Simulation summary

At the GW (G0W0 from r2SCAN) level, ScBiSe3 (P21/m) shows a computed E_g^dir of 2.12 eV, a Z_VBM of 0.76, a quasiparticle weight at the conduction band minimum of 0.77, a computed band-gap energy (incl. SOC) of 1.22 eV and a computed direct gap E_g,dir with spin-orbit coupling included of 1.72 eV.
According to HSE06, Mg3Ag2F8 (C2/m) has a computed E_g^dir of 4.62 eV, a computed band-gap energy (incl. SOC) of 4.45 eV and a computed direct gap E_g,dir with spin-orbit coupling included of 4.52 eV.
At the HSE06 level, potassium μ-oxo-bis(pentachlororuthenate(IV)) (I4/mmm) shows a computed E_g^dir of 1.57 eV and a computed band-gap energy (incl. SOC) of 1.52 eV.
According to HSE06, C9H10N2S2 (P-1) has a computed E_g^dir of 3.07 eV and a computed band-gap energy (incl. SOC) of 3.07 eV.